First-principles data

transition-state theory on HSE06-D3(BJ)//r²SCAN+rVV10 with a CCSD(T) cluster correction predicts that the etch step (*Si)3SiH + NF2(g) → (*Si)3Si• + NHF2(g) (NF2• taking H) on Si(111), with one H on each top Si atom (1.15 nm² cell) (remark: this method missed its lab check on barriers; semilocal DFT tends to lower or remove radicals' barriers) has a common logarithm of the rate in s⁻¹ per empty site for crossing the barrier from the gas at 1 Torr and 25 °C of -8.2, a common logarithm of the rate in s⁻¹ per empty site for crossing the barrier from the gas at 1 Torr and 250 °C of -3.6 and a common logarithm of the rate in s⁻¹ per empty site for crossing the barrier from the gas at 1 Torr and 600 °C of -0.9.